V2MoSe6 (C2/m) by r2SCAN + spin-orbit coupling → orbital magnetic moment of vanadium with spins along [0.69 0 1] -0.008 Bohr magnetons
orthorhombic MnIr6In5 (Cmmm) by r2SCAN + spin-orbit coupling → Mn orbital moment for magnetization along the b axis 0.042 Bohr magnetons, Mn orbital moment for magnetization along the a axis 0.045 Bohr magnetons
monoclinic Rb2TcI4Cl2 (C2/m) by r2SCAN + spin-orbit coupling → orbital magnetic moment of technetium with spins along [1 0 0.82] 0.118 Bohr magnetons, orbital magnetic moment of technetium with spins along [0 1 0.01] 0.024 Bohr magnetons, orbital magnetic moment of chlorine with spins along [0 1 0.01] 0.005 Bohr magnetons
monoclinic Na2MnTiSe4 (P2/m) by r2SCAN + spin-orbit coupling → orbital magnetic moment of manganese with spins along [−0.19 0 1] 0.017 Bohr magnetons, orbital magnetic moment of titanium with spins along [−0.19 0 1] -0.016 Bohr magnetons, orbital magnetic moment of manganese with spins along [1 0 0.43] 0.013 Bohr magnetons, orbital magnetic moment of titanium with spins along [1 0 0.43] -0.014 Bohr magnetons
monoclinic Mn2Pd3Pt2 (C2/m) by r2SCAN + spin-orbit coupling → orbital magnetic moment of manganese with spins along [1 0 −0.40] 0.029 Bohr magnetons, Mn orbital moment for magnetization along the b axis 0.026 Bohr magnetons
orthorhombic Fr2CoO3 (Cmcm) by r2SCAN + spin-orbit coupling → Co orbital moment for magnetization along the b axis 0.040 Bohr magnetons
Mg3MnRh3 (R-3m) by r2SCAN + spin-orbit coupling → orbital magnetic moment of manganese with spins along [−0.43 −0.87 1] 0.018 Bohr magnetons, orbital magnetic moment of rhodium with spins along [−0.43 −0.87 1] -0.006 Bohr magnetons, orbital magnetic moment of manganese with spins along [0.30 0.59 1] 0.023 Bohr magnetons, orbital magnetic moment of rhodium with spins along [0.30 0.59 1] -0.002 Bohr magnetons
tetragonal CoNiPt2 (P4/mmm) by r2SCAN + spin-orbit coupling → orbital moment μL of Ni for spins parallel to the c axis 0.021 Bohr magnetons, orbital moment μL of Pt for spins parallel to the c axis 0.096 Bohr magnetons, Co orbital moment for magnetization along the a axis 0.075 Bohr magnetons, Ni orbital moment for magnetization along the a axis 0.031 Bohr magnetons, Pt orbital moment for magnetization along the a axis 0.099 Bohr magnetons